Calculated properties

amorphous Ga-Zn oxide (Ga:Zn = 1:2), O atom (bonded to 1 Ga and 2 Zn; 3.66 Å from the defect) at an O vacancy (charge 0; the missing O was bonded to 1 Ga and 3 Zn; nearest metals Zn at 1.5 Å, Ga at 1.7 Å, Zn at 2.2 Å, Zn at 2.2 Å and Zn at 3.3 Å) by r2SCAN (remark: such values missed their lab check; a learned potential made the glass) -> quadrupole coupling C_Q of ¹⁷O 4.87 MHz, field-gradient asymmetry η 0.28
interstitial In near the interface of amorphous HfO2 on amorphous InGaZn4O7, 2.7 Å into the amorphous HfO2 from interface 1, bonded to 5 O at charge +3, bonded to 2 Hf + 3 O at charge +1 by r2SCAN (remark: one site in one model; one charge is only metastable; not converged with the cell's size; the same calculation in HSE06 missed its lab check) -> transition level above valence band of amorphous InGaZn4O7 (+3/+2) 3.62 eV, transition level above valence band of amorphous InGaZn4O7 (+3/+1) 2.69 eV, transition level above valence band of amorphous InGaZn4O7 (+2/+1) 1.77 eV